Calculated properties

Within TASK, a regular near-interface Ge-Ge bond in GeO2/Ge(001) after H addition (model 2) (0.0 Å into the Ge from interface 1) (remark: one site in one model; the passivant doesn't stay bonded at the defect; the same calculation in HSE06 missed its lab check) is found to have a (+1/-1) charge transition level above the Ge VBM of 0.67 eV.

a germanium vacancy close to the Ge(001)/SiO2 interface (2.0 Å into the Ge from interface 1, at a site bonded to 4 Ge) was studied in HISS (remark: one site in one model; one charge is only metastable; not converged with the cell's size; the same calculation in HSE06 missed its lab check), where its (-2/-3) charge transition level above the Ge VBM equals 1.24 eV and its (-3/-4) charge transition level above the Ge VBM equals 1.55 eV.